First-principles data

[r2SCAN] BeZn3Se2Te2 in Pmm2: mean atomic volume = 24 A^3/atom
[HSE06] InGa3ScN5 in Imm2: mean atomic volume = 10 A^3/atom
[HSEsol] BaCuAg in Amm2: electronic density of states near the Fermi level (within about 0.4 eV) = 0.369 states/eV per atom, alloy formation enthalpy from the P6/mmm parent compounds BaAg2 and BaCu2 = 7.761 meV/atom
[PBEsol+D3(BJ)] KGeO6I in P312 (remark: without LO-TO splitting): highest Γ-point phonon frequency = 697 cm^-1